Q: What does r²SCAN give for Zr6AgAl [I4/mmm, No. 139]?
A: The ħω_p (intraband, unscreened) is 3.79 eV, the minimum Drude plasma frequency over polarization directions is 2.71 eV, the energy of the lowest plasmon mode is 15.87 eV, the localized surface plasmon resonance quality factor −ε_1/ε_2 at 633 nm is 0.28, the fraction of incident sunlight absorbed by an opaque specimen is 40 % and the T_vis of a 10 nm film is 26 %.